{"formula": "orthorhombic Pd₃Se₄Tl₂", "sg": "Fmmm, no. 69", "case": "(001) slab, 12.0 Å thick", "xc": "HSE06 hybrid DFT", "surface energy γ [J/m²]": 0.06}
{"formula": "MgTe2", "sg": "Pnnm", "case": "(010) surface, 17.6 Å film", "xc": "DFT (PBEsol)", "surface energy γ [J/m²]": 0.36}
{"formula": "rhombohedral CrLa₂O₆Zn", "sg": "R-3, no. 148", "case": "(11-20) slab, 11.1 Å thick", "xc": "HSE06 hybrid DFT", "remark": "doubtful: it includes the strain energy of another functional's geometry", "surface energy γ [J/m²]": 0.90}
{"formula": "monoclinic Li₂NiO₃", "sg": "C2/m, no. 12", "case": "(010) slab, 4.2 Å thick", "xc": "DFT (PBEsol)", "surface energy γ [J/m²]": 2.34}
{"formula": "V4Mo", "sg": "R-3m", "case": "(0001) surface, 13.0 Å film", "xc": "PET-MAD-S 1.6 (machine-learned potential)", "surface energy γ [J/m²]": 3.28}
{"formula": "hexagonal Al₃Mg₂Rh", "sg": "P6₃/mmc, no. 194", "case": "(10-10) slab, 9.1 Å thick", "xc": "HSE06 hybrid DFT", "remark": "doubtful: it includes the strain energy of another functional's geometry", "surface energy γ [J/m²]": 1.01}
{"formula": "hexagonal Ni₃Sn", "case": "(0001) slab, 4.2 Å thick", "xc": "DFT (PBEsol)", "surface energy γ [J/m²]": 1.63}
{"formula": "trigonal BiBr₆CsSr", "sg": "P312, no. 149", "case": "(11-20) slab, 7.6 Å thick", "xc": "HSE06 hybrid DFT", "remark": "doubtful: it includes the strain energy of another functional's geometry", "surface energy γ [J/m²]": 0.13}
{"formula": "rhombohedral AlCuSe₂", "sg": "R3m, no. 160", "case": "(11-20) slab, 5.9 Å thick", "xc": "r²SCAN+rVV10", "surface energy γ [J/m²]": 0.49}
{"formula": "tetragonal Al₂As₂Ga₃Sb₃", "sg": "I-4m2, no. 119", "case": "(100) slab, 6.3 Å thick", "xc": "HSE06 hybrid DFT", "remark": "doubtful: the cells may differ in a second way, such as a distortion that only some of them made, so their differences needn't come from the stated change", "surface energy γ [J/m²]": 0.64}
{"formula": "orthorhombic CrIr₅", "sg": "Cmmm, no. 65", "case": "(010) slab, 17.0 Å thick", "xc": "HSE06 hybrid DFT", "remark": "doubtful: it includes the strain energy of another functional's geometry", "surface energy γ [J/m²]": 3.18}
{"formula": "Pt3Si", "sg": "C2/m", "case": "(010) surface, 11.7 Å film", "xc": "r²SCAN+SOC", "remark": "doubtful: it includes the strain energy of another functional's geometry", "surface energy γ [J/m²]": 1.85}
{"formula": "tetragonal Au₅Cu₃", "sg": "P4/mmm, no. 123", "case": "(110) slab, 6.0 Å thick", "xc": "HSE06 hybrid DFT", "remark": "doubtful: it includes the strain energy of another functional's geometry", "surface energy γ [J/m²]": 1.10}
{"formula": "tetragonal Au₂IrZn₅", "sg": "I4/mmm, no. 139", "case": "(100) slab, 6.0 Å thick", "xc": "SOGGA", "remark": "doubtful: it includes the strain energy of another functional's geometry", "surface energy γ [J/m²]": 1.47}
{"formula": "orthorhombic AgRh₂Zn₃", "sg": "Cmmm, no. 65", "case": "(010) slab, 6.3 Å thick", "xc": "r2SCAN meta-GGA", "surface energy γ [J/m²]": 1.72}
{"formula": "orthorhombic AgK₂S₄V", "sg": "Fddd, no. 70", "case": "(010) slab, 9.6 Å thick", "xc": "DFT (PBEsol)", "surface energy γ [J/m²]": 0.26}
{"formula": "CoPdAs6", "sg": "C2/m", "case": "(100) surface, 8.4 Å film", "xc": "DFT (PBEsol)", "surface energy γ [J/m²]": 0.91}
{"formula": "orthorhombic Hf₃InTi", "sg": "Cmcm, no. 63", "case": "(001) slab, 8.7 Å thick", "xc": "MACE-MPA-0 (machine-learned potential)", "surface energy γ [J/m²]": 1.56}
{"formula": "tetragonal Sc₄Zn", "sg": "I4/mmm, no. 139", "case": "(101) slab, 6.4 Å thick", "xc": "HSE12", "remark": "doubtful: it includes the strain energy of another functional's geometry", "surface energy γ [J/m²]": 1.35}
{"formula": "tetragonal CuTiW", "sg": "P4/nmm, no. 129", "case": "(100) slab, 6.3 Å thick", "xc": "r²SCAN+D3(BJ)", "surface energy γ [J/m²]": 3.48}
{"formula": "CoPdGe2Si2", "sg": "R3m", "case": "(11-20) surface, 5.9 Å film", "xc": "DFT (PBEsol)", "surface energy γ [J/m²]": 1.26}
{"formula": "rhombohedral AlBa₂Pd₆Sb", "sg": "R-3m, no. 166", "case": "(11-20) slab, 6.8 Å thick", "xc": "HSE06 hybrid DFT", "remark": "doubtful: it includes the strain energy of another functional's geometry", "surface energy γ [J/m²]": 0.78}
{"formula": "hexagonal Al₅Si", "sg": "P-62m, no. 189", "case": "(10-10) slab, 4.2 Å thick", "xc": "r2SCAN meta-GGA", "surface energy γ [J/m²]": 1.04}
{"formula": "tetragonal Ga₂TiZr₂", "sg": "P4/mbm, no. 127", "case": "(101) slab, 11.6 Å thick", "xc": "DFT (PBEsol)", "surface energy γ [J/m²]": 2.12}